First-principles data

Q: What does r2SCAN meta-GGA give for monoclinic O2Pb2SeSr (space group P21/m, No. 11) (at 600 K)?
A: The median phonon group velocity (heat-carrying modes, minimum-κ direction) is 0.93 km/s and the median lifetime of phonons carrying heat along the worst-conducting direction is 4.6 ps.

Q: What does r2SCAN meta-GGA give for ZnSc2O4 (space group Fd-3m)?
A: The pressure coefficient of the highest-frequency mode is 5.2 cm-1/GPa, the Grüneisen constant of the highest-frequency vibration is 1.36, the minimum mode Grüneisen parameter γ_min (ω ≥ 50 cm-1) is -1.1 and the B_0 is 165 GPa.